| Compound | Space group | Functional | Harmonic average of the effective mass of holes over crystal directions [m0] |
|---|---|---|---|
| TiGeSi<sub>2</sub>O<sub>8</sub> | Immm | r2SCAN | 1.468 |